{"compound": "w-aluminum nitride", "system": "Ge-Si pair (Ge_Al–Si_Al), charge +1, spin 1/2, about Cs symmetry, nucleus: Al with 4 N at 1.88 to 1.90 Å, 6.21 Å from the atom with the most spin, mean of 2 alike", "method": "PBEsol on HSE06 geometries", "remark": "this charge is never the stable one", "quadrupole coupling eQVzz/h of ²⁷Al [MHz]": 1.82, "net spin on the atom (in its Voronoi cell) [electrons]": 0.003}
{"compound": "corundum (alumina)", "system": "Ge-Mg pair (Ge_Al–Mg_Al), charge +1, spin 1/2, about C1 symmetry, nucleus: Al with 6 O at 1.83 to 2.01 Å, 1.85 Å from the atom with the most spin", "method": "PBEsol on HSE06 geometries", "remark": "HSE06, which gave the structure, may spread the hole too far", "quadrupole coupling eQVzz/h of ²⁷Al [MHz]": 3.18, "net spin on the atom (in its Voronoi cell) [electrons]": -0.004}